r2SCAN ΔSCF on r2SCAN+rVV10 geometries run on Cu(111) (clean surface), surface Cu atom (bonded to 9 Cu, and to Hf of the adsorbate; 0.3 Å below the adsorbate-free surface's top heavy atom) beside intact adsorbed HfBr4, adsorbate coverage of 1.14 per nm² (remark: its lab check passed, but had no case like this) finished: E_B(Cu 2p3/2) (E_F = 0, calibrated to one experimental line) = 933.37 eV, E_B(Cu 2p3/2) − E_B(substrate Cu 2p3/2) = 0.57 eV, Cu 2p3/2 XPS shift due to initial-state effects, measured from the substrate's own peak = 0.86 eV, screening component of the substrate-referenced copper 2p3/2 binding-energy shift = -0.29 eV